Computed values

DFT (r2SCAN) predicts that Ru3Pt2Ni(11-20) surface (P3m1, no. 156) (8.1-Å-thick slab) has a workfunction of 4.83 eV. PBEsol+DMFT predicts that NbSi2C3 (Imm2, no. 44) has a largest screened d-shell local moment in the paramagnetic phase of 0.194 μ_B, a maximum short-time (τ = 0) d-shell moment of 1.654 μ_B and a mass enhancement m*/m of 1.125.